Computed values

intermetallic ThNiAl in P$\bar{6}$2m / DFT (r2SCAN) / ΔH$_{f}$ -0.60 eV atom⁻¹
tetragonal UFe₈Al₄ in No. 139 / DFT (r2SCAN) / ΔH$_{f}$ -0.13 eV atom⁻¹
intermetallic KBaPt$_{4}$ in F$\bar{4}$3m / DFT (PBE) / ΔH$_{f}$ -0.54 eV atom⁻¹
LaMgAl4 in F-43m / DFT (r2SCAN) / ΔH$_{f}$ -0.21 eV atom⁻¹